DFT results

Task: estimate the HSE06 hybrid DFT result for the W_Hf-Sr_Hf complex in m-HfO2 (charge -2, spin 1, about C1 symmetry, nucleus: Hf with 7 O at 2.06 to 2.26 Å, 3.4 Å from the atom with the most spin) (remark: hardly checked against measurements for such a metal; the isotropic part lacks core polarization).
Answer: A_iso(¹⁷⁷Hf) 6.32 MHz and axial part (A∥ − A_iso)/2 of the ¹⁷⁷Hf hyperfine tensor -0.20 MHz

Task: estimate the PBEsol on HSE06 geometries result for the Hf_Si-C_Si complex in β-Si3N4 (charge -3, spin 1/2, about C1 symmetry, nucleus: Hf with 5 N at 2.03 to 2.32 Å, part of the defect, 3.17 Å from the atom with the most spin) (remark: the isotropic part lacks core polarization).
Answer: A_iso(¹⁷⁷Hf) -2.01 MHz and axial part (A∥ − A_iso)/2 of the ¹⁷⁷Hf hyperfine tensor 6.66 MHz

Q: What does DD-PBE0 on HSE06 geometries give for Ni_Hf in hafnon (HfSiO4) (charge 0, spin 1, about C1 symmetry, nucleus: Hf with 8 O at 2.08 to 2.29 Å, 3.28 Å from the atom with the most spin) (remark: hardly checked against measurements for such a metal; the isotropic part lacks core polarization)?
A: The A_iso(¹⁷⁷Hf) is -1.47 MHz and the axial part (A∥ − A_iso)/2 of the ¹⁷⁷Hf hyperfine tensor is 0.08 MHz.

Q: What does HSE06 hybrid DFT give for the V_O-Ga_Hf complex in HfZrO4 in Pc (polar orthorhombic phase, Hf and Zr in alternate (001) planes, charge 0, spin 1/2, on the O site with 2 Hf and 1 Zr at a mean 2.11 Å, about C1 symmetry, nucleus: Hf with 6 O at 2.00 to 2.23 Å, 3.97 Å from the atom with the most spin) (remark: this charge is never the stable one; the isotropic part lacks core polarization)?
A: The A_iso(¹⁷⁷Hf) is 10.0 MHz and the axial part (A∥ − A_iso)/2 of the ¹⁷⁷Hf hyperfine tensor is 2.21 MHz.